- bilayer of GaSe-type GaInS2 (S-In-Ga-S from the bottom) on PtSe2 in AbC BccB stacking, registry given bottom first, anions in caps, strained to a shared lattice constant a: r2SCAN+rVV10 (remark: not checked against measurements) energy relative to AbC AbbA stacking -3.46 meV per unit cell, interlayer spacing d (between the facing atomic planes) 3.126 Å, Δφ (electrostatic potential in vacuum, above minus below) 432.0 mV, rigid-layer shear (C) mode frequency 13.8 cm^-1, layer-breathing phonon frequency with the layers treated as rigid 27.0 cm^-1, electron transfer between the layers (positive when the upper layer gains electrons) -0.50 ×10¹² cm⁻²
- bilayer of GaSe-type GaInSe2 (Se-In-Ga-Se from the bottom) on ZrSe2 midway between AbC AbbA and AbC BccB stacking, registry given bottom first, anions in caps, strained to a shared lattice constant a: HSE06-D3(BJ) on r2SCAN+rVV10 geometries (remark: not checked against measurements; sensitive to the layer spacing, which this method didn't relax) energy relative to AbC AbbA stacking 34.10 meV per unit cell
- a bilayer of GaSe-type GaInS2 (S-Ga-In-S from the bottom) on SnS2 in AbC BccB stacking, sites lettered from the bottom, anions in capitals, strained to a common lattice: rev-vdW-DF2 (remark: not checked against measurements) energy relative to AbC AbbA stacking 3.74 meV per unit cell, interlayer spacing d (between the facing atomic planes) 3.035 Å, Δφ (electrostatic potential in vacuum, above minus below) -285.1 mV, rigid-layer shear (C) mode frequency 16.9 cm^-1, layer-breathing phonon frequency with the layers treated as rigid 31.1 cm^-1